First-principles data

| compound | space group | case | method | theoretical band gap [eV] |
|---|---|---|---|---|
| rhombohedral LuCoH6 | R-3m, no. 166 | biaxially strained by +2.25% in the (0001) plane, cell otherwise fixed | r2SCAN | 1.76 |